Simulation summary

Task: estimate the PBEsol result for the Ag2CuSn(100) surface in No. 31 (4.6 Å film).
Answer: surface energy 0.84 J/m²